Simulation summary

[r²SCAN] NiSnAs [P21/c]: mean Bader atomic volume of nickel = 13.1 Å³, mean Bader atomic volume of tin = 20.7 Å³, mean Bader atomic volume of arsenic = 20.3 Å³